DFT results

| Crystal | Space group | System | Method | Remark | Lattice thermal conductivity κL (300 K, 1e21 defects/cm³) [W/m-K] |
|---|---|---|---|---|---|
| 4H-SiC | P63mc | As on C's site, 4H polytype, hexagonal (h) C site, charge +1, no free-carrier scattering, averaged over directions | HSE06 (partly with r²SCAN force constants) + T-matrix and Boltzmann transport | the same calculation in r2SCAN missed its lab check on dopants that give free carriers; the defect's scattering is probably a little low; rough, as it's largely extrapolated to long waves | 76.2 |